| Crystal | Symmetry | System | Functional | Remark | Result |
|---|---|---|---|---|---|
| bare Al(111) | - | surface Al atom (bonded to 9 Al, and to O of the adsorbate; 0.3 Å above the adsorbate-free surface's top heavy atom) beside intact adsorbed iPrOH, coverage 0.91 per nm² | r2SCAN ΔSCF on r2SCAN+rVV10 geometries | its lab check passed, but had no case like this | Al 2p3/2 core-level binding energy relative to E_F (calibrated against one experimental peak) 73.22 eV; Al 2p3/2 binding energy shift relative to the substrate peak 0.56 eV; initial-state contribution to the Al 2p3/2 core-level shift relative to the substrate peak 0.54 eV; final-state relaxation term in BE(Al 2p3/2) − BE(substrate Al 2p3/2) 0.02 eV |
| α-AlF₃(011̄2) with one extra AlF₃ formula unit | - | ligand transfer F* + SiHCl(CH3)2 → Cl* + SiHF(CH3)2, which hands Cl to the added Al atom (originally bonded to 5 F), 1.92 nm^2 surface supercell | RPBE//r2SCAN+rVV10 | not checked against measurements | energy of the most stable bound state found, relative to the separated reactants -0.57 eV; reaction energy from the most stable bound state found to the separated products 0.54 eV |
| hydroxylated α-Al₂O₃(0001) (5.1 terminal OH nm⁻², 5.1 bridging OH nm⁻²) | - | reaction O-H* + GaMe3 → O-GaMe2* + CH4 (first ligand exchange), slab area 1.37 nm² per cell | rev-vdW-DF2//r2SCAN+rVV10 | not checked against measurements | reactant adsorption energy (negative if bound) -0.75 eV; energy of the separated products relative to the separated reactants -1.89 eV; net energy change from isolated reactants to isolated products at the most favorable site examined -2.07 eV; ΔE_rxn from separated reactants to products still adsorbed on the surface -1.84 eV |
| bare Ru(0001) surface | - | band of the symmetric C-H stretch of CH3 bonded to C (2 modes per cell) at the reacting site after the step Cu(acac)2 → Cu(acac)* + acac*, supercell cross-section 1.0 nm² | r2SCAN+rVV10 | not checked against measurements; the product may have lower forms | infrared band strength per cell for out-of-plane polarisation 2.3 km/mol |
| tetragonal ordered Ga₀.₅Al₀.₅Sb | P4̄m2, tetragonal | interstitial Cu atom (Cuᵢ), alloy with ordered site occupancies, growth conditions best suited to forming the defect, μ_Cu − μ_Cu(elemental) = -0.11 eV | r2SCAN+rVV10 with HSE06 band edges | a lower state may be missing; not checked against measurements | defect formation energy at the valence band maximum (q = +1) 0.88 eV; defect formation energy at the valence band maximum (q = -1) 3.17 eV; formation energy ΔE_f with the Fermi level at the center of the bandgap 1.42 eV |
| cubic Y2O3 | Ia-3 | Cl on O's site, charge 0, spin 1/2, about C1 symmetry, nucleus: Y with 5 O at 2.18 to 2.44 Å and 1 Cl at 2.64 Å, with the most spin | HSE06 | hardly checked against measurements for such a metal; the orbital term is left out, and may be large; the isotropic part lacks core polarization | ⁸⁹Y principal hyperfine coupling constant (smallest in magnitude) -82.4 MHz; ⁸⁹Y hyperfine A-tensor eigenvalue of second-largest magnitude -84.5 MHz; largest-magnitude principal component of A(⁸⁹Y) -98.0 MHz |
| beta-Ga2O3 | C2/m | Fe on Ga's site next to Sn on Ga's site, charge +1, spin 5/2, on the Ga site with 6 O at a mean 2.00 Å and the Ga site with 6 O at a mean 2.00 Å, about C1 symmetry, nucleus: Sn with 6 O at 2.01 to 2.10 Å, part of the defect, 3.19 Å from the atom with the most spin | PBEsol on HSE06 geometries | the isotropic part lacks core polarization | isotropic ¹¹⁹Sn hyperfine coupling constant A_iso -0.82 MHz; anisotropic part (A∥ − a)/2 of the ¹¹⁹Sn hyperfine interaction -0.72 MHz |
| wurtzite GaN | - | In–vacancy complex (In_Ga–Va_Ga), total spin moment of 2 μB in the -1 charge state and 1 μB in the -2 charge state, with a metastable structure in the -2 charge state | r²SCAN | this method missed its lab check | (−/2−) CTL above the VBM 1.40 eV; (−/2−) CTL below the CBM 0.97 eV |